Simulation summary

Crystal; Symmetry; experiment; Method; Result
AgC4N3; R-3c; -; r²SCAN; "theoretical density 3.04 g cm⁻³; energy relative to the most stable decomposition products 530 meV atom⁻¹; E_coh 5.44 eV per atom"
NiSi; P6̄2m; NiSi (Pnma): density = 5.93 g/cm³; r²SCAN; "theoretical density 5.70 g cm⁻³; E_coh 4.99 eV per atom; total DOS at the Fermi energy 0.423 per eV per atom"
LaSeF; P6₃/mmc; -; r²SCAN; "theoretical density 6.18 g cm⁻³; energy relative to the most stable decomposition products -19 meV atom⁻¹; E_coh 5.79 eV per atom"
AgIr₂S₄; Fd3̄m; -; GGA-PBEsol; "theoretical density 8.14 g cm⁻³; total DOS at the Fermi energy 0.68 per eV per atom"
LaHSe; P6̄m2; -; r²SCAN; "theoretical density 6.07 g cm⁻³; energy relative to the most stable decomposition products 18 meV atom⁻¹; E_coh 4.67 eV per atom"
ZnCH₂F₄; F4̄3m; -; r²SCAN; "theoretical density 2.86 g cm⁻³; E_coh 3.73 eV per atom"
Li₃TlCl₆; C2; -; r2SCAN+rVV10; "theoretical density 3.43 g cm⁻³; energy relative to the most stable decomposition products 21 meV atom⁻¹; E_coh 3.14 eV per atom"
YIrP; Pnma; -; r²SCAN; "theoretical density 10.14 g cm⁻³; energy relative to the most stable decomposition products 133 meV atom⁻¹; E_coh 6.10 eV per atom; total DOS at the Fermi energy 0.44 per eV per atom"
LiCa₄B₃N₆; Im3̄m; density = 2.626 g/cm³ (cubic, X-ray density); r2SCAN+rVV10; "theoretical density 2.68 g cm⁻³; energy relative to the most stable decomposition products -47 meV atom⁻¹; E_coh 5.54 eV per atom"
TlF; P4/nmm; TlF (Pbcm): density = 8.36 g/cm³ (293 K), cohesive energy = 582 kJ/mol, or 3.02 eV per atom (heats of formation); r2SCAN+rVV10; "theoretical density 9.12 g cm⁻³; energy relative to the most stable decomposition products -237 meV atom⁻¹; E_coh 3.51 eV per atom"
ScI₂Cl; Immm; -; r2SCAN+rVV10; "theoretical density 4.06 g cm⁻³; energy relative to the most stable decomposition products 44 meV atom⁻¹; E_coh 3.83 eV per atom"
NaAs₄O₆Br; P6/mmm; -; r2SCAN+rVV10; "theoretical density 4.03 g cm⁻³; energy relative to the most stable decomposition products 38 meV atom⁻¹; E_coh 4.02 eV per atom"